Calculated properties

Calculations on the SnCoF$_{6}$ (10$\bar{1}$0) surface (No. 148) (film 4.5 angstroms in thickness) with hybrid DFT (HSE06) (remark: doubtful: it includes the strain energy of another functional's geometry) yield a specific surface energy of 0.60 J m-2.
With DFT (LDA), we obtain for neutral W on the Ta site in WNb$_{2}$TaC$_{3}$ (No. 160) (28-atom host supercell) a N(E) within ~0.4 eV of E$_{F}$ of 0.440 states/eV per atom.
With mTASK, we obtain for the (110) surface of MgHg2SSe2 (Cmc21) (12.6 Å film) an ionisation energy of 5.79 eV.
Calculations on a neutral Zr-on-Zn antisite (next to 4 Al, 4 Zn and 4 Zr) in Zr2Zn3Al3 (Pmmm) (32-atom cell) with r2SCAN+SOC yield a N(E) within ~0.4 eV of E$_{F}$ of 0.349 states/eV per atom.